DFT results

- trimethylsilyl chloride adsorbed on the bare (110) surface of GaSb, molecularly adsorbed at 0.63 per nm²: ωB97M-V//r2SCAN+rVV10 (remark: the same calculation in r2SCAN+rVV10 missed its lab check) adsorption energy (negative if bound) -0.68 eV
- Cl at the Σ11 (113)[1-10] symmetric tilt grain boundary in bcc W, substituting for W 1.4 Å from the boundary plane, one solute atom per 1.00 nm²: r2SCAN meta-GGA (remark: this method missed its lab check; the solute relaxes over 1 Å off that site) segregation energy relative to a substitutional site in bulk W (negative = favorable segregation) -2.56 eV
- non-crystalline In–Ga–Zn oxide with [In]:[Ga]:[Zn] = 3:2:1, O atom (neighbours Ga at 1.86 Å (which has 5 O), Zn at 2.05 Å (4 O), In at 2.14 Å (5 O), In at 2.30 Å (6 O); 2.92 Å from the defect) at an O vacancy holding two H (charge 0; as two H on metals; the missing O was bonded to 2 In and 2 Ga; nearest metals Ga at 1.6 Å, Ga at 1.9 Å, In at 2.9 Å, In at 3.4 Å and In at 3.5 Å): r2SCAN meta-GGA (remark: such values missed their lab check; a learned potential made the glass; includes a lasting rearrangement of the glass; the sign means little, as η is near 1) ¹⁷O quadrupole coupling C_Q (eQV_zz/h) -1.75 MHz, EFG asymmetry parameter η 0.94
- the aqueous oxidation of the Ge-Ge bond of Ge(GeH3)(OH)F-GeH3 (a cluster model of germanium) by HO2⁻, 3 further explicit waters, etchant at 1 mol/L, multistep oxidation: r2SCAN-D4/SMD//B3LYP-D4 (remark: this method missed its lab check) ΔG(separated reactants → reactant complex) at 25 °C -7.4 kJ/mol, ΔG_TS1 relative to the sum of the isolated reactants (Ge–O bond making, T = 25 °C) 15.4 kJ/mol, Gibbs free energy of the intermediate (adduct) relative to the separated reactants at 25 °C -18.5 kJ/mol, G(TS2) − G(separated reactants) at 25 °C (TS2: Ge–O formation, Ge–Ge and O–O cleavage) 9.2 kJ/mol, Gibbs free energy change from the separated reactants to the product complex at 25 °C -386.6 kJ/mol
- reaction (MeCp)* → cyclo[C(CH2)CHCHCHCH]* + H* on Si-terminated ZrSi2(021) (axes c < a < b): harmonic transition-state theory on optB88-vdW//rev-vdW-DF2 (remark: the same calculation in rev-vdW-DF2 missed its lab check on barriers) base-10 logarithm of the forward reaction rate constant in s⁻¹ at 200 °C 1.9, base-10 logarithm of the forward reaction rate constant in s⁻¹ at 300 °C 3.6, base-10 logarithm of the forward reaction rate constant in s⁻¹ at 400 °C 4.9, log₁₀(k_−1/s⁻¹), reverse step, per site with θ = 1 for each reacting adsorbate, T = 300 °C 0.0
- amorphous In-Zn-O with In:Zn = 2:1, In atom (bonded to 6 O; 3.04 Å from the defect) at an O vacancy holding one H (charge -1; as H on metal; the missing O was bonded to 3 In; nearest metals In at 1.8 Å, In at 2.1 Å, In at 2.7 Å, In at 3.5 Å and In at 3.6 Å): r2SCAN meta-GGA (remark: not checked against measurements; a learned potential made the glass; it may ionize in a larger cell; metals trap two of the electrons, and in HSE06 such forms are almost never as stable as charge +1; without the cell's charged background, about 0.2 eV higher per unit of positive charge; with the core hole its sign may differ) ΔEB(In 1s, initial state) with respect to the pristine-film In average 0.21 eV, change in the atom's initial-state In 1s binding energy on introducing the defect 0.37 eV
- substitutional C on an O site with added H near the amorphous Al2O3/amorphous InGaZnO4 interface, 6.3 Å into the a-InGaZnO4 from interface 2: HSE06 hybrid DFT (remark: one site in one model; one charge is only metastable; the passivant doesn't stay bonded at the defect; the defect moves or rebonds away from this site; includes a wider rearrangement of the stack; an unsure charge correction; its depth differs with its charge; this method missed its lab check) +7/+5 CTL referenced to the VBM of amorphous InGaZnO4 4.58 eV
- Mo2C (Pbcn), Rh diffusion via vacancies, substituting for Mo, with an Mo vacancy partner, cell setting a < c < b: r2SCAN meta-GGA Bader charge on Rh at the saddle point -0.18 e, m_Rh at the TS 0 μ_B, saddle-point relaxation volume -3.2 Å^3, shortest Rh–C separation in the transition-state geometry 2.09 Å, shortest Rh–Mo separation in the transition-state geometry 2.69 Å
- non-crystalline In–Ga–Zn oxide with [In]:[Ga]:[Zn] = 2:1:3, O atom (bonded to 1 In and 3 Zn; to 4 Zn without the defect; 2.79 Å from the defect) at interstitial H (charge -1; as H on metal; nearest metals Zn at 1.7 Å, Zn at 1.7 Å, Zn at 2.5 Å, Zn at 2.7 Å and In at 3.0 Å): LAK on r2SCAN geometries (remark: such values missed their lab check; a learned potential made the glass; usually not the lowest form at this charge; includes a lasting rearrangement of the glass) ¹⁷O quadrupole coupling C_Q (eQV_zz/h) 2.52 MHz
- amorphous Ga2O3 (a-Ga2O3), O atom (neighbours Ga at 1.84 Å (which has 4 O), Ga at 1.85 Å (4 O), Ga at 2.11 Å (6 O); 3.77 Å from the defect) at an O vacancy (charge +2; the missing O was bonded to 3 Ga; nearest metals Ga at 1.6 Å, Ga at 2.5 Å, Ga at 2.7 Å, Ga at 3.2 Å and Ga at 3.3 Å), convolved with a 1 eV broadening function, energies calibrated on the observed peak of ZnO: r2SCAN with half a core hole (remark: such values missed their lab check; a learned potential made the glass) O K-edge onset energy (σ = 0.25 Mb) 532.20 eV, E_centroid (O K-edge XAS, 528–548 eV) 539.13 eV, O K-edge XAS peak position (1st of 2 peaks) 537.2 eV, position of the 2nd of 2 oxygen K-edge absorption peaks 539.2 eV
- perovskite PbTiO3, (110) film at +2% biaxial strain, space group P1: DFT (PBEsol) (remark: not checked against measurements) lowest Γ-point optical phonon frequency (20-atom cell, no LO-TO splitting) 27 1/cm, ω_max(Γ) (optical modes, 20-atom cell, no LO-TO splitting) 789 1/cm
- non-crystalline In–Ga–Zn oxide with [In]:[Ga]:[Zn] = 2:3:1, O atom (bonded to 2 In and 1 Ga; 2.17 Å from the defect) at an O vacancy holding two H (charge +2; as one H on metal and a hydroxyl; the missing O was bonded to 2 In and 1 Ga; nearest metals Ga at 1.8 Å, In at 2.1 Å, In at 2.5 Å, Ga at 2.9 Å and Zn at 3.1 Å): HSE06 on r2SCAN geometries (remark: such values missed their lab check; a learned potential made the glass) ¹⁷O quadrupole coupling C_Q (eQV_zz/h) 5.01 MHz
- wurtzite ZnO in which Na replaces 8.33% of the cations and 4.17% of the O sites are left vacant for charge compensation, stress-free, Zn44Na4O46 SQS supercell, one configuration, monodomain: DFT-LDA (remark: not checked against measurements) stiffness coefficient C11 173 GPa, stiffness coefficient C12 107 GPa, stiffness coefficient C13 95 GPa, stiffness coefficient C33 188 GPa, stiffness coefficient C44 31 GPa
- hydroxylated α-cristobalite SiO2(101) (single silanols, 4.9 OH/nm²), C atom (in C4H10AlO3; bonded to 3 H and C; one of 2 alike) of the adsorbed product of the step O-AlEt2* + O3 → O-AlEt(OOOEt)* (earlier: AlEt3 monomer binds at O-H and loses Et as C2H6), adsorption density 0.61 nm⁻²: r2SCAN on r2SCAN+rVV10 geometries (remark: the product may have lower forms) ground-state q_Bader(C) 0.07 e, Bader charge on C in the core-hole state, including the charge of the hole -1.05 e, adsorbate Bader electron gain in the core-hole state (overstates charge transfer) 0.07, spread of the C 1s initial-state shifts across like atoms (highest minus lowest) 0.10 eV
- the aqueous oxidation of the Si-C bond of Si(OSiH3)2(OH)-CH3 (a cluster model of a low-k organosilicate) by H2O2, 3 further explicit waters, etchant at 1 mol/L, multistep oxidation: ωB97M-V/SMD//B3LYP-D4 (remark: this method missed its lab check; probably too high, as this functional overestimates saddles with a long O-O bond) gas-phase ΔEel part of the activation Gibbs energy at 25 °C 76.4 kJ/mol, implicit solvation term in ΔG‡ (25 °C) 28.4 kJ/mol, ΔZPE‡ at 25 °C 7.1 kJ/mol, thermal contribution to the activation enthalpy (excluding zero-point energy) at 25 °C -4.5 kJ/mol, entropic contribution (−TΔS‡) to the Gibbs free energy of activation at 25 °C 66.8 kJ/mol
- Si-N bond breaking by aqueous NH4⁺/HF2⁻ etchant in the Si nitride model cluster Si(OH)3-NHSi(OH)3, 3 additional explicit water molecules, 1 M preassociated etchant, associative pathway: LC-ωPBE-D3(BJ)/SMD//B3LYP-D4 (remark: this method missed its lab check; ωB97M-V's Si-N barriers are far below those from measured etch rates) ΔG‡ at 25 °C (maximum rise in G from the reactants or any prior minimum) 50.3 kJ/mol, log10 k (Eyring, per bond, k in s⁻¹, 25 °C, 1 M preassociated etchant) 4.0